Simulation summary

When Bi3 S6 Sb1 in P21/m is calculated with HSE06, the volume is 26.0 Å³ per atom.

We ran r2SCAN+rVV10 on Ba5As2O2 in C2/m and found that its ΔE_f is -1.97 eV atom⁻¹.

When Pd3CuAl in Cmmm is calculated with r²SCAN, the magnetization M is 0.00 μB/atom.

We ran r²SCAN on Ir2 Mn1 in Cm and found that its crystallographic density D_x is 17.36 g/cm^3, its energy above the convex hull of competing phases is 46 meV per atom, its cohesive energy of the solid is 6.10 eV atom⁻¹ and its Fermi-level density of states is 0.64 per eV per atom.

When HfRu3Ga2 in P-3m1 is calculated with r²SCAN, the volume is 14.6 Å³ per atom.

We ran r²SCAN on Ga2 In1 Ni3 in P6/mmm and found that its volume is 14.8 Å³ per atom.

We ran r2SCAN+U on Li2Ni3MnO6 in C2 and found that its volume is 8.8 Å³ per atom.

When Hf3TlC2 in P63/mmc is calculated with r2SCAN+rVV10, the crystallographic density D_x is 13.35 g/cm^3, the energy above the convex hull of competing phases is -10 meV per atom, the cohesive energy of the solid is 7.21 eV atom⁻¹ and the Fermi-level density of states is 0.23 per eV per atom.

We ran r²SCAN on Cu2 Ge1 Hg1 S3 Se1(11-1) surface in Cm and found that its surface energy γ is 0.43 J m⁻².

When the (100) surface of YAG (Y3Al5O12) in Ia-3d is calculated with r²SCAN (remark: may be polar), the surface energy γ is 2.56 J m⁻².

When SrMg31Ge16 in I-43m is calculated with B3LYP, the crystallographic density D_x is 3.08 g/cm^3 and the energy above the convex hull of competing phases is 22 meV per atom.

When Ca3 Cu1 Ni3 in Cmcm is calculated with r²SCAN, the volume is 19.1 Å³ per atom.